First-principles data

DFT (r2SCAN) run on Cu5Al3 (Cmmm, No. 65) finished: formation energy per atom = -0.21 eV per atom
DFT-PBEsol run on MgZn3Si2O8 (Cm, No. 8) finished: formation energy per atom = -2.10 eV per atom
hybrid DFT (HSE06) run on NbNiSi (Imma, No. 74) finished: formation energy per atom = -0.70 eV per atom
r2SCAN+D3(BJ)-ATM+SOC run on ordered Ga0.8Al0.2N (I-4m2, No. 119) finished: formation energy per atom = -0.88 eV per atom
r2SCAN+D3(BJ)-ATM run on Cs2AgGaF6 (Fm-3m, No. 225) finished: formation energy per atom = -2.72 eV per atom
RPA@r2SCAN run on TaRu3 (Pm-3m, No. 221) finished: formation energy per atom = -0.20 eV per atom
PET-OMAD-S (machine-learned potential) run on Al2S2Se (I4_1md, No. 109) finished: formation energy per atom = -0.98 eV per atom
BEEF-vdW run on AuCuIn2S4 (I-4, No. 82) finished: formation energy per atom = -0.43 eV per atom